Crystal & Space group & Case & Method & Remark & Pd-105 anisotropic hf coupling b (A$_{parallel}$ = a$_{iso}$ + 2b) [MHz] \\
\hline
C & Fd-3m & Pd on C's site, charge 0, spin 1, about C3v symmetry, nucleus: Pd with 7 C at 1.85 to 2.50 Å, part of the defect and with the most spin & DD-PBE0 on HSE06 geometries & transition-metal guests' couplings missed their lab check; the orbital term is left out, and may be large & 29.1 \\
GaN & - & Pd$_\text{Ga}$, charge 0, spin 3/2, about C3v symmetry, nucleus: Pd with 4 N at 2.09 Å, part of the defect and with the most spin & DD-PBE0 on HSE06 geometries & transition-metal guests' couplings missed their lab check; the orbital term is left out, and may be large & 0.18 \\